DFT results

formula & space group & case & experiment & theory & crystallographic density D$_x$ [g/cm^3] & E$_{coh}$ per atom [eV/atom] \\
\hline
orthorhombic diiridium trisulfide (Ir$_2$S$_3$) & Pbcn & no spin & Ir2S3 (Pbcn): density = 10.2 g/cm³, cohesive energy = 5.06 eV per atom & r2SCAN & 10.10 & 5.13 \\